Simulation summary

| Compound | Symmetry | Case | Functional | Remark | top zone-centre optical mode [cm-1] |
|---|---|---|---|---|---|
| MoRu2Al | Fm-3m | on the lattice of TaRu2Al | GGA-PBE | without LO-TO splitting | 285 |